Simulation summary

hexagonal Os in P6₃/mmc, Pt solute atom at an Os lattice site near the I2 SF on (0001)
functional: PBEsol on r²SCAN geometries
remark: not checked against measurements; the reference site may not be converged
segregation energy (on the site nearest the fault plane, negative if bound): -0.446 eV